At the DFT-r2SCAN level, a dilute Hf solute in Ta2Nb3C4 in C2/m shows a solution energy of Hf of -1.51 eV, a Hf solution enthalpy at saturation of -0.02 eV and a relaxation volume of the Hf solute of 1.9 Å^3.
At the DFT-r2SCAN level, a dilute Hf solute in Ta4AlC3 in P63/mmc shows a solution energy of Hf of -2.08 eV, a Hf solution enthalpy at saturation of -0.10 eV and a relaxation volume of the Hf solute of 1.4 Å^3.
At the DFT-r2SCAN level, an isolated Hf solute atom in Ti₂Rh₅Al in Pbam shows a solution energy of Hf of -2.34 eV, a Hf solution enthalpy at saturation of 0.11 eV and a relaxation volume of the Hf solute of 4.8 Å^3.
At the DFT-r2SCAN level, an isolated Hf solute atom in ScTi₂N₃ in Immm shows a solution energy of Hf of -2.85 eV, a Hf solution enthalpy at saturation of 0.60 eV and a relaxation volume of the Hf solute of 5.1 Å^3.
At the DFT-r2SCAN level, an isolated Hf solute atom in Ti₂InN in P6₃/mmc shows a solution energy of Hf of -0.58 eV, a Hf solution enthalpy at saturation of 0.17 eV and a relaxation volume of the Hf solute of 5.2 Å^3.
At the DFT-r2SCAN level, an isolated Hf solute atom in CoNi₃Si₈ in Pm3̄m shows a solution energy of Hf of 0.32 eV, a Hf solution enthalpy at saturation of 2.20 eV and a relaxation volume of the Hf solute of 12.6 Å^3.
At the DFT-r2SCAN level, an isolated Hf solute atom in ZrSi₂ in Cmcm shows a solution energy of Hf of -1.68 eV, a Hf solution enthalpy at saturation of 0.03 eV and a relaxation volume of the Hf solute of -1.4 Å^3.